DFT results

Task: estimate the ωB97M-V//r2SCAN+rVV10 result for the ligand transfer F* + AlCl3 → Cl* + AlFCl2, which hands Cl to a top Li atom (originally bonded to 5 F) on LiF(100) surface (simulation cell with a 1.18 nm² cross-section parallel to the surface) (remark: not checked against measurements).
Answer: adsorption energy before reaction (negative if bound) -1.82 eV, reaction energy ΔE = E(separated products) − E(separated reactants) 0.03 eV, final-state energy before desorption, relative to the separated reactants -1.73 eV and E_des(product) 1.75 eV

Q: What does r²SCAN give for Fe in an interstitial position (Fe_i) in m-HfO2 (total spin moment of 4 μB in the +2 charge state and 3 μB in the +1 charge state) (remark: the spin is unsure; a lower electronic state was found; such barriers missed their lab check, and real ones can be far lower)?
A: The Marcus activation energy for electron capture by the defect in charge state +2 is 0.39 eV.

Q: What does PBEsol ΔSCF on r2SCAN+rVV10 geometries give for a surface O atom (bonded to H and Al, and to Hf of the adsorbate; donating an H bond to O; 0.1 Å above the adsorbate-free surface's top heavy atom) beside intact adsorbed Hf(NMe2)4 on (0001) face of AlN with three quarters of its outermost aluminum atoms bound to OH and the remainder to H2O (adsorbate coverage of 1.00 per nm²) (remark: its lab check passed, but had no case like this; the slab has an unscreened polarization field; the surface is metastable, as it has a lower form; the slab's own field lowers the top's lines by roughly 0.55 eV against the substrate's; at best metastable, as a reacted form is lower)?
A: The O 1s BE (vs. E_vac of the adsorbate-free surface, one-point calibration to experiment) is 536.06 eV.

Task: estimate the r²SCAN result for Bi on Si's site next to interstitial N in diamond cubic Si in Fd-3m (net spin 0 μB at charge +2 and 1 μB at charge +1) (remark: one charge would lose its carrier to a band; such values missed their lab check).
Answer: emission linewidth at 0 K for electron capture by the +2 charge state 0.07 eV

Q: What does LAK on r2SCAN geometries give for a Ga atom (bonded to 4 O; 3.92 Å from the defect) at interstitial H (charge -1; as H on metal; nearest metals Zn at 1.8 Å, In at 1.8 Å, Zn at 3.2 Å, Ga at 3.4 Å and Ga at 3.7 Å) in amorphous In-Ga-Zn oxide (In:Ga:Zn = 4:1:1) (remark: such values missed their lab check; a learned potential made the glass; usually not the lowest form at this charge; includes a lasting rearrangement of the glass)?
A: The ⁷¹Ga C_Q is 22.5 MHz.

Task: estimate the HSE06 result for the Zn–Fe complex (ZnGa–FeGa) in GaN (charge 0, spin 2, about C1 symmetry, nucleus: Fe with 4 N at 1.87 to 1.95 Å, part of the defect and with the most spin) (remark: transition-metal guests' couplings missed their lab check; the orbital term is left out, and may be large).
Answer: ⁵⁷Fe hyperfine principal value of smallest magnitude -11.9 MHz, ⁵⁷Fe hyperfine coupling constant A2 (principal values A1, A2, A3 in order of magnitude) -15.5 MHz, largest-magnitude principal component of A(⁵⁷Fe) -18.0 MHz and core-polarization contribution to the ⁵⁷Fe isotropic hyperfine coupling constant -31.6 MHz

Q: What does RPBE//rev-vdW-DF2 give for the loss of one H atom from adsorbed N2H4 to the Mo(110) surface, leaving NH2NH* and H*, at a CO precoverage of 12.5 per nm² (1.12 nm² of surface per periodic cell) (remark: any barrier to entering the layer is left out)?
A: The transition-state energy relative to the gas-phase reactant is 1.54 eV.

Q: What does harmonic transition-state theory on rev-vdW-DF2 give for the reaction NbF5* → NbF4* + F* on Si-terminated NbSi2(10-12) precovered with 5.2 I per nm² (1.53 nm² cell) (remark: this method missed its lab check on clean surfaces' barriers; any barrier to entering the layer is left out; the saddle is mainly another motion than the bond's breaking; may be too fast, as any rise to the separated fragments isn't counted)?
A: The common logarithm of the reaction probability per surface collision from the gas phase at 300 °C, layer blocking not included is -2.9.

Task: estimate the ωB97X-D3(BJ) result for the vapor-phase conversion of RhCl(PF3) into RhH(PH2)Cl(PF3) via PH3 oxidative addition.
Answer: entropy of activation at 298 K and 1 bar relative to the separated reactants on the triplet path -138.9 J/(mol K) and zero-point energy contribution to the activation enthalpy relative to the separated reactants on the triplet pathway 0.1 kJ mol⁻¹

Task: estimate the PBEsol result for diffusion of the pair of substitutional S and a vacancy on Ti sites along the (131) twin boundary in C54 TiSi2 (axis convention a < b < c (shortest to longest)) (remark: not checked against measurements; may depend on the cell's width; the defect's lowest form includes an antisite, and might come apart).
Answer: segregation energy relative to the same defect in bulk TiSi2 (negative = favourable) -1.77 eV

Task: estimate the r2SCAN+rVV10 result for a Si atom (in C3H9Si; bonded to 3 C, and to O of the surface) of reacted SiHMe3 (split into C3H9Si (on O) and H (on Zn)) on hydroxylated (0001) slab of wurtzite ZnO (bridging OH: 5.6 nm⁻²) (adsorbate coverage of 0.92 per nm²) (remark: the slab has an unscreened polarization field; other products may be lower).
Answer: min. Si-C bond distance 1.87 angstrom, largest bonded Si–C distance 1.88 angstrom, adsorbate–surface Si–O bond length 1.63 angstrom and height along the surface normal, measured from the adsorbate-free slab's topmost heavy atom 2.2 angstrom

Q: What does r2SCAN on r2SCAN+rVV10 geometries give for 2H-MoS2 (space group P63/mmc) with Br replacing 1.56% of the S atoms (5.8×10²⁰ cm⁻³) (bulk vdW solid, neutral dopant array, undoped-host lattice parameters from r2SCAN+rVV10, site point group m, SOC off) (remark: not checked against measurements; another form is close in energy, and other methods may prefer it)?
A: The computed mean energy of the majority-spin in-gap impurity band above the valence band maximum is 0.73 eV, the computed offset from the valence band maximum to the bottom of the majority-spin in-gap dopant band is 0.67 eV, the computed upper edge of the majority-spin impurity band in the gap, measured from the valence band maximum is 0.79 eV, the degree of filling of the spin-majority impurity band in the forbidden gap is 99 %, the fraction of the majority-spin in-gap impurity band localized on Br is 10 % and the contribution from the neighbours of Br to the impurity band in the band gap (majority spin) is 60 %.

Q: What does harmonic transition-state theory on RPBE//rev-vdW-DF2 give for dissociation of adsorbed SiI3OH into adsorbed SiI3 and OH on the (110) surface of tetragonal MoSi2, Mo/Si-terminated?
A: The log₁₀ of the forward rate constant kf (s⁻¹) at 200 °C is 0.9, the log₁₀ of the forward rate constant kf (s⁻¹) at 300 °C is 3.0, the log₁₀ of the forward rate constant kf (s⁻¹) at 400 °C is 4.5, the log10 of the reverse rate constant in s⁻¹ at 300 °C, per site at unit coverages is 3.2 and the log10 of the fraction of gas-phase collisions with the surface that lead to reaction at 300 °C is -3.9.

Q: What does RPBE on r2SCAN geometries give for vacancy-mediated Ga diffusion in HfN in No. 225 (on the N sublattice, in a pair with one N vacancy) (remark: not checked against measurements)?
A: The binding energy of the solute–vacancy pair (positive values mean binding) is 0.21 eV.

Task: estimate the LAK on r2SCAN geometries result for an O atom (bonded to 1 In, 1 Ga and 1 Zn; 3.33 Å from the defect) at interstitial H (charge -1; as H on metal; nearest metals Zn at 1.6 Å, Ga at 1.8 Å, In at 2.8 Å, In at 3.1 Å and In at 3.3 Å) in non-crystalline In–Ga–Zn oxide with [In]:[Ga]:[Zn] = 2:1:2 (remark: such values missed their lab check; a learned potential made the glass; usually not the lowest form at this charge).
Answer: ¹⁷O quadrupole coupling constant (C_Q) 5.15 MHz

Task: estimate the rev-vdW-DF2 result for the surface step SiH2Cl2* → SiH2Cl* + Cl* on the Ni termination of δ-Ni2Si(100) (cell axes b < a < c) covered beforehand with 2.9 CH2CHCH2 per nm² (1.05 nm² of surface per periodic cell) (remark: not checked against measurements; the layer rearranges into a higher form than its reference, and a lower one may exist).
Answer: ΔEr (each adsorbed species calculated separately) -0.19 eV

Task: estimate the PBEsol on r2SCAN geometries result for Ir impurity in Pd2Si in No. 189 (rich limits from the elemental reference phases or the onset of spontaneous vacancy formation, neglecting secondary compound phases) (remark: not checked against measurements; this route is in doubt).
Answer: Pd-rich equilibrium activation enthalpy of interstitial diffusion, with its most stable site as the zero of energy 2.86 eV and Si-rich equilibrium activation enthalpy of interstitial diffusion, with its most stable site as the zero of energy 4.01 eV

Task: estimate the PBE0-D3(BJ)//ωB97X-D3(BJ) result for the gas-phase ion-pair formation e⁻ + Co(CO)2(NO)(py) → Co(CO)2(py)⁺ + NO⁻ + e⁻ (py: pyridine) (remark: not checked against measurements).
Answer: thermodynamic threshold energy at 0 K 7.37 eV

Task: estimate the rev-vdW-DF2 result for N2H4 adsorbed on Ru(10-15) precovered with 1.2 chd per nm² (1.69 nm² cell, chd: 1,3-cyclohexadiene) (remark: this method missed its lab check on clean surfaces; the clean surface's cell may differ in width).
Answer: shift in adsorption energy vs. the clean surface (positive if weaker) 0.43 eV

Task: estimate the HSE06 result for interstitial O near the interface of amorphous Al2O3 on amorphous InGa3Zn2O8 (0.2 Å into the amorphous InGa3Zn2O8 from interface 1, bonded to 1 O at charge +2, bonded to 2 Ga + 2 Zn at charge -2) (remark: one site in one model; the defect moves or rebonds away from this site; its depth differs with its charge; this method missed its lab check).
Answer: effective electron correlation energy, U_eff, of the defect in charge state -1 -0.31 eV

Q: What does HSE06-D3//r2SCAN+rVV10 give for acetic acid adsorbed on bare monoclinic ZrO2(001) (coverage 0.93 per nm², intact) (remark: the surface is metastable, as it has a lower form; a bond of the surface opens)?
A: The E_ads (negative for stable adsorption) is -2.84 eV.

Q: What does RPBE//r2SCAN+rVV10 give for the reaction F* + BF2* → BF3 (ligand's removal by a reducing agent's fragment; following BF3 → BF2* + F*; the grafted B is bonded to one Al of the surface) on Al(111) surface, no adsorbates or surface termination groups (cell cross-section 1.10 nm² parallel to the surface) (remark: not checked against measurements)?
A: The overall reaction energy, products separated is -0.58 eV and the surface reaction energy excluding product desorption is 0.06 eV.

Q: What does r2SCAN+rVV10 on rev-vdW-DF2 geometries give for an ordered monolayer of the sulfonic acid C8H18O3S (R-SO3H → RSO3* + H*, R = octyl, H* on a surface anion) on bare tetragonal SrTiO3(001), TiO2-ended (remark: this kind of calculation missed its lab check)?
A: The most stable coverage by energy per molecule (among 2.2, 3.3 and 4.95) is 3.30 molecules/nm².

Q: What does ωB97M-V//r2SCAN+rVV10 give for the ligand transfer O* + SOF2 → O-SOF* + F*, which hands F to a top Mo atom (originally bonded to 6 O) on clean α-MoO3(010) (simulation cell with a 1.29 nm² cross-section parallel to the surface) (remark: not checked against measurements; the slab may be too thin)?
A: The adsorption energy before reaction (negative if bound) is -0.25 eV and the reaction energy from the separated reactants to the product is 0.59 eV.